At the r2SCAN level, the (001) surface of Ti4NiAg (space group #123) shows a γ_surf of 1.4 J m⁻². According to r2SCAN, Ta2MnAl3 (space group #166) has a mean atomic volume of 15 Å³/atom. At the r2SCAN level, RaIr2O6 (space group #162) shows a formation enthalpy of -1.4 eV/atom. At the r2SCAN level, Cu4Ag3 (space group #139) shows a calculated bandgap of 0.0 eV. At the the study of doping limits (r2SCAN, against HSE06's band edges) level, BaGe2O5 (space group #64) shows an E_CBM − E_pin for n-type doping of 0.02 eV. At the r2SCAN level, the (130) surface of Nb3CP (space group Cmcm) shows a γ_surf of 1.6 J m⁻². At the r2SCAN level, the (310) surface of CaPbAl4O8 (space group #44) shows a γ_surf of 1.6 J m⁻². According to DD-RSH-CAM, as a correction to r2SCAN+rVV10, the (110) surface of zinc-blende InSb (space group F-43m) has a depth of the valence band maximum below the vacuum level from DD-RSH-CAM of 4.74 eV and an electron affinity χ calculated with DD-RSH-CAM of 4.06 eV. In experiments on it, the ionisation energy is 4.77 eV (single crystal, (110) face, photoelectric threshold) and the electron affinity is 4.59 eV (single crystal, (110) face, photoelectric threshold minus gap). According to r2SCAN, the (112) surface of YMgCo2Ni2 (space group #44) has a γ_surf of 1.9 J m⁻². According to r2SCAN, VNi5Pt6 (space group #65) has a mean atomic volume of 13 Å³/atom. At the r2SCAN level, Ba2WO5 (space group #62) shows a separation between the STH level and the top of the valence band of 2.33 eV and a STH binding energy of 0.966 eV. At the G0W0 with spin-orbit coupling level, ZnBeTe2 (space group #115) shows a calculated bandgap of 2.6 eV.